First-principles data

GePoO$_{4}$ [No. 141] by r2SCAN => shear modulus 61 GPa, Young's modulus 164 GPa
Al$_{2}$Au$_{3}$Cu [No. 99] by r2SCAN => shear modulus 36 GPa, Young's modulus 98 GPa
CoAsO4 [I41md] by r2SCAN+U => shear modulus 126 GPa, Young's modulus 323 GPa
Sc$_{2}$Ba$_{3}$O$_{6}$ [No. 167] by r2SCAN => shear modulus 50 GPa, Young's modulus 129 GPa
Hf$_{3}$Sb$_{2}$N$_{2}$ [No. 166] by r2SCAN => shear modulus 26 GPa, Young's modulus 67 GPa
Ni$_{2}$V$_{5}$Si [No. 25] by r2SCAN => shear modulus 111 GPa, Young's modulus 283 GPa
Ta$_{2}$KS$_{4}$ [No. 59] by r2SCAN => shear modulus 30 GPa, Young's modulus 77 GPa
CH$_{3}$NH$_{3}$TlGe$_{2}$Cl$_{6}$ [No. 1] by r2SCAN+rVV10 => shear modulus 6 GPa, Young's modulus 15 GPa
WCa$_{2}$TeO$_{8}$ [No. 13] by r2SCAN => shear modulus 41 GPa, Young's modulus 108 GPa
Ni$_{3}$KSbO$_{6}$ [No. 12] by r2SCAN+U => shear modulus 57 GPa, Young's modulus 147 GPa
SnO2 [Pbcn] by r2SCAN+rVV10 => shear modulus 97 GPa, Young's modulus 249 GPa; vs experimental value: SnO2 (P42/mnm): Young's modulus = 233 GPa; SnO2 (rutile, P42/mnm): shear modulus = 101.67 GPa (298 K, Hill average from single-crystal constants, ultrasonic pulse)
Zr$_{2}$ZnN$_{3}$ [No. 160] by r2SCAN => shear modulus 99 GPa, Young's modulus 257 GPa
ZnFe$_{2}$Se$_{4}$O$_{16}$ [No. 2] by r2SCAN+U => shear modulus 11 GPa, Young's modulus 28 GPa
Zr$_{21}$S$_{8}$ [No. 87] by r2SCAN => shear modulus 58 GPa, Young's modulus 150 GPa
LaBi$_{8}$Fe$_{7}$B$_{16}$O$_{48}$ [No. 148] by r2SCAN+U => shear modulus 60 GPa, Young's modulus 157 GPa
Al$_{16}$Zn$_{7}$PbO$_{32}$ [No. 215] by r2SCAN => shear modulus 92 GPa, Young's modulus 241 GPa